HSE06 ΔSCF on r2SCAN+rVV10 geometries run on hydroxylated cubic bixbyite Y2O3(111) (3.1 bridging OH/nm²), surface Y atom (bonded to 5 O, and to Cl of the adsorbate; 1.2 Å below the adsorbate-free surface's top heavy atom) beside reacted HfCl4 (split into Cl3Hf (on O and Y) and Cl (on Y)), adsorbed at an areal density of 0.52/nm² (remark: its lab check passed, but had no case like this; other products may be lower; less sure for a transition metal in a compound) finished: E_B(Y 3d5/2) − E_B(substrate Y 3d5/2) = 0.16 eV